Computed values

| formula | symmetry | system | functional | remark | result |
|---|---|---|---|---|---|
| (0001) Co3Si surface | P6_3/mmc | 7.9 Å film | DFT-PBEsol | - | work function 5.01 eV |
| YSc3InN5 | Imm2 | (010) surface, 4.6 Å film | optB88-vdW | doubtful: it includes the strain energy of another functional's geometry | surface energy 1.19 J/m2 |
| Co | - | (0001) film, about 8 Å thick, with Ni for the outermost Co | DFT-PBEsol | - | work function 5.07 eV |
| Cr2In | I4/mmm | - | DFT-PBEsol | - | volume 14.1 Å³/atom |
| (10-10) titanium monoselenide surface | P6_3/mmc | 8.7 Å film | DFT-PBEsol | - | surface energy 1.09 J/m2 |
| HfZrCN | P3m1 | - | SevenNet-l3i5 (machine-learned potential) | - | bulk modulus 237 GPa |
| B3P2N | Cmc2_1 | C_{P} defect, 1 in 16 | DFT-PBEsol | - | lattice constant a 8.890 Å; lattice constant b 5.108 Å; lattice constant c 4.881 Å; mean distance from the doped site to its 4 nearest neighbours 1.705 Å; change in volume per atom -2.136 % |
| (001) TiW surface | P2_1/m | 15.4 Å film | DFT-r2SCAN | - | surface energy 2.50 J/m2 |